| formula | space group | system | functional | remark | result |
|---|---|---|---|---|---|
| orthorhombic C2N4SrZn | Cmcm | - | r2SCAN | - | formation energy -0.60 eV/atom |
| trigonal intermetallic Cd4Bi | P-3m1 | same cell size and shape as In4Bi | r²SCAN+SOC | - | D(E) averaged from about 0.2 eV below to about 0.2 eV above E_F 0.420 states/eV per atom |
| hexagonal intermetallic Ti2Al | P63/mmc | - | PBEsol | - | ρλ along the c-axis 9.611 10⁻¹⁶ Ω m² |
| Ti3VRh2Pt2 | Fmmm | - | MACE-MPA-0 (machine-learned potential) | not the ground state | speed of sound (shear waves, polycrystal) 2.512 km s⁻¹; θ_D from elastic constants 340.6 K |
| Co2Fe3 | C2/m | -2.4% biaxial strain in the (001) plane | PET-OMat-S (machine-learned potential) | without LO-TO splitting | highest-frequency Γ mode without LO–TO splitting 311 cm-1 |
| cubic intermetallic Lu4Pd3PtBi4 | P-43m | - | r2SCAN | - | volume 24.1 Å^3/atom |
| rhombohedral AsB4PSb2 | R3m | - | HSE06 | - | volume 15.2 Å^3/atom |
| trigonal As3In4N | P3m1 | - | TM | - | volume 24.7 Å^3/atom |